Calculated properties

compound & case & method & remark & result \\
\hline
reaction step from Al(CH3)3* and RhF6* to Al(CH3)3F* and RhF5* on the Rh(111) facet & - & RPBE//rev-vdW-DF2 & this method puts whole depositions too far uphill; a bond is so stretched that an adsorbate may be little more than its pieces; a pose with a barely broken bond is lower & reaction energy (each species adsorbed separately) -1.26 eV \\
splitting of surface-bound SiBr into adsorbed bromine and silicon atoms on W(110) & - & harmonic transition-state theory on r2SCAN+rVV10//rev-vdW-DF2 & the same calculation in rev-vdW-DF2 missed its lab check on barriers; the saddle is mainly another motion than the bond's breaking & log10 of the forward rate constant in s⁻¹ (200 °C) 8.9; log10 of the forward rate constant in s⁻¹ (300 °C) 9.5; log10 of the forward rate constant in s⁻¹ (400 °C) 9.9; log10 of the backward rate constant in s⁻¹ (300 °C, per site at unit coverages) 1.3 \\
non-crystalline In–Ga–Zn oxide with [In]:[Ga]:[Zn] = 1:3:6 & O atom (bonded to 1 Ga and 3 Zn; 2.85 Å from the defect) at interstitial H (charge -1; as H on metal; nearest metals Zn at 1.6 Å, Ga at 2.4 Å, Zn at 2.8 Å, Zn at 2.9 Å and Zn at 3.0 Å) & DFT (r2SCAN) & such values missed their lab check; a learned potential made the glass; usually not the lowest form at this charge & quadrupole coupling C_Q of ¹⁷O 2.16 MHz; field-gradient asymmetry η 0.59 \\
isolated slab with 5 metal-atom layers built from bulk ferroelectric Pca21 HfO2 in the (111) orientation & polar axis along c, 5 H2O adsorbed on each surface per 45 Å² cell & PBEsol on r2SCAN+rVV10 geometries & not checked against measurements; includes the effect of the field from its faces' net charge & excess energy per surface area (mean of both faces, relative to the crystal and free H2O at 0 K) -0.493 J/m²; energy relative to the bulk monoclinic (P21/c) phase and free H2O at 0 K -78.3 meV per cation \\